DFT results

DFT (PBEsol) run on CaPb2SnTe4 [P2/m] (remark: doubtful) finished: directionally averaged hole effective mass (harmonic mean) = 0.075 m_e
DFT-LDA run on NaKCs2OI2 [Immm] (remark: doubtful) finished: directionally averaged hole effective mass (harmonic mean) = 2.485 m_e
DFT (PBEsol) run on potassium mercury selenide (K2HgSe) [Fm-3m] finished: directionally averaged hole effective mass (harmonic mean) = 0.529 m_e, G_H = 11.86 GPa, Young's modulus E in the Hill approximation = 29.77 GPa, C11 = 32.40 GPa, C12 = 14.15 GPa
WC run on strontium magnesium chromium oxide (Sr2MgCrO6) [I4/m] (remark: doubtful) finished: directionally averaged hole effective mass (harmonic mean) = 1.688 m_e